Simulation summary

compound & space group & system & method & result \\
\hline
ordered TiGe$_{0.25}$Si$_{1.75}$ & P$\bar{1}$ & at 600 K & r²SCAN & cutoff frequency for 50% of the phonon heat transport 106 cm^-1; cutoff frequency for 90% of the phonon heat transport 274 cm^-1 \\
NiCoF$_{4}$ & Cmmm & - & r2SCAN+U and HSE06 & frequency ω of the strongest infrared-active mode 363 cm^-1; integrated molar absorption coefficient of the strongest IR band 400 km/mol; combined IR intensity of all vibrational modes 1305 km/mol; highest LO frequency of the IR-active modes 549 cm^-1 \\